DFT results

Sr2PdPt3Al4 [P-4m2]
functional: r²SCAN
width of hyperbolic range: 0.00 eV
mean interband ε2 from 800 to 2500 nm: 42

monoclinic CoCr2Se4 [#12]
functional: r²SCAN
net magnetic moment: 0.00 μB/atom